Calculated properties

Formula	Symmetry	System	Theory	Optical gap (first bright exciton, based on the HSE06 fundamental gap) [eV]
Mg3Zn12GeF32	C2	gap: HSE06	the Bethe-Salpeter equation (on r²SCAN's bands, from HSE06's gap)	4.10
La8O8NS2F	P2/m	gap: HSE06	the Bethe-Salpeter equation (on r²SCAN's bands, from HSE06's gap)	3.08
3C-SiC	F-43m	gap: HSE06	the Bethe-Salpeter equation (on r²SCAN's bands, from HSE06's gap)	5.61